First-principles data

Compound	Symmetry	System	Functional	Remark	Result
triclinic LaYTiO5	No. 1	neutral v_Ti center, periodic cell with 32 atoms	HSE06	-	mean outward NN displacement Δr around the defect 0.182 Å; maximum host-atom displacement 0.664 Å
Te2Se	-	neutral v_Te center (3-fold site) in a sheet, periodic cell with 48 atoms	LDA	doubtful: the cells may differ in a second way, such as a distortion that only some of them made, so their differences needn't come from the stated change	E_vac − E_CBM 5.03 eV
Hf2TiNi4Si4	Immm	-	HSE12	-	electronic density of states near the Fermi level (within about 0.4 eV) 0.211 states/eV per atom
Y2NiN2	I4/mmm	(001) surface, 11.9 Å film	r²SCAN	-	surface formation energy 1.64 J/m2